First-principles data

At the r2SCAN+rVV10 level, ordered Ag2Te0.5S0.5 (P21, no. 4) shows a formation energy of -0.07 eV per atom. At the r2SCAN+rVV10 level, CsCa2Cl5 (Cmcm) shows a formation energy of -2.60 eV per atom. According to r2SCAN meta-GGA, ThMgIn (P-62m, no. 189) has a formation energy of -0.30 eV per atom. According to r2SCAN meta-GGA, V2O2N (Cc, no. 9) has a formation energy of -2.06 eV per atom. According to r2SCAN meta-GGA, HfNb3Re4C2 (P4mm) has a formation energy of -0.43 eV per atom. At the r2SCAN+U+rVV10 level, Li13Cr5O18 (Cm, no. 8) shows a formation energy of -2.15 eV per atom. At the r2SCAN+rVV10 level, Rb3(OH)3·2H2O (Pm, no. 6) shows a formation energy of -1.34 eV per atom. According to r2SCAN meta-GGA, LiFePdF6 (R3, no. 146) has a formation energy of -2.33 eV per atom. According to r2SCAN meta-GGA, Sc6Fe14Co8Al (Fm-3m, no. 225) has a formation energy of -0.19 eV per atom. At the DFT (PBE) level, Sc3Zr (Pm-3m, no. 221) shows a formation energy of 0.04 eV per atom. At the r2SCAN+rVV10 level, NaMgBi (P4/nmm) shows a formation energy of -0.53 eV per atom. At the r2SCAN+rVV10 level, HgB2S4 (Ama2, no. 40) shows a formation energy of -0.30 eV per atom.